{"formula": "gas-phase reaction [ZnCl(OMe)]2 → 2 ZnCl(OMe)", "xc": "CCSD(T)//PBE0-D3(BJ)", "remark": "not checked against measurements", "dissociation enthalpy at 298 K [kJ/mol]": 206.9}
{"formula": "gas-phase dissociative electron attachment e⁻ + AsCl2(OEt) → AsCl2 + OEt⁻", "xc": "CCSD(T)//ωB97X-D3(BJ)", "remark": "not checked against measurements", "thermochemical threshold energy at 0 K [eV]": 1.63}